## gaseous 2,4-dimethyl-1,3-pentadiene (Hdmpd), C atom (bonded to H and 2 C), free molecule
PBEsol ΔSCF on r²SCAN+rVV10 geometries results
C 1s XPS binding energy on the vacuum scale with single-line experimental calibration: 289.87 eV
ΔBE(C 1s) vs. gas-phase CH4 (reference C bonded to 4 H): -0.97 eV

## the aqueous half-reaction [MoO2F2(H2O)2] + H⁺ + e⁻ ⇌ [MoOF2(OH)(H2O)2]
ωB97M-V/SMD//B3LYP-D4 with 12 explicit outer waters results
remark: the method's mean absolute error on like measurements is 0.19 V
standard half-cell reduction potential versus SHE: 0.45 V

## zinc-blende GeSi in F-43m, Au on Si's site, ordered model, charge -1
DFT-r2SCAN results
remark: rough, as its electronic state depends on the k-points
gold–germanium distance for the 3 closest germanium neighbors: 2.45 Å
Au–Ge distance (4th nearest Ge atom): 2.47 Å

## intralayer Li interstitial in free-standing monolayer 2H-WSe2
DFT-HSE06 results
remark: the same atoms are lower as another defect; such values missed their lab check
trap level Et − Ev (0/1−): 1.57 eV
trap depth Ec − Et (0/1−): 0.51 eV
charge-state transition energy E(0/-1) on the absolute vacuum scale: -3.91 eV
trap level Et − Ev (1−/2−): 2.37 eV
trap depth Ec − Et (1−/2−): -0.29 eV
charge-state transition energy E(-1/-2) on the absolute vacuum scale: -3.11 eV

## the gas-phase dissociation Cl2 → Cl + Cl, parent molecule: chlorine
CCSD(T)//ωB97X-D3(BJ) results
remark: not checked against measurements
bond dissociation energy at 0 K: 2.36 eV

## Fe–Ta pair (neutral atoms, isolated), lowest-lying state found, unrestricted orbitals
scalar-relativistic MP2 results
remark: unlike r2SCAN's
N↑ − N↓ at 0.4 Å separation: 3

## amorphous In-Ga-Zn-O (In:Ga:Zn = 3:1:2), In atom (neighbours O at 2.14, 2.16, 2.18, 2.30, 2.39 and 2.54 Å; nearest metal In at 3.04 Å; 4.88 Å from the defect) at an O vacancy (charge +1; the missing O was bonded to 3 In and 1 Ga; nearest metals In at 2.0 Å, In at 2.2 Å, In at 2.3 Å, Ga at 2.9 Å and Zn at 3.2 Å)
LAK on r²SCAN geometries results
remark: not checked against measurements; a learned potential made the glass; the isotropic part lacks core polarization; this form is never the stable one in HSE06
isotropic hyperfine constant A_iso of ¹¹⁵In: 42.5 MHz
principal hyperfine parameter Aii of ¹¹⁵In (smallest in magnitude): 42.1 MHz
¹¹⁵In A-tensor principal value (middle by absolute value): 42.7 MHz
largest-magnitude principal value of the ¹¹⁵In hyperfine tensor: 42.7 MHz

## reaction Mo((CH3)3CN)2(N(CH3)2)2* → Mo(CH3C(CH2)(CH3)N)((CH3)3CN)(N(CH3)2)2* + H* on Si-terminated hexagonal MoSi2(10-11)
optB88-vdW//rev-vdW-DF2 results
remark: the same calculation in rev-vdW-DF2 missed its lab check; a lower path, on which other bonds change too, may exist
Ea from the adsorbed reactant: 1.70 eV
transition-state level on the energy profile, with the gas-phase reactant as zero: -0.70 eV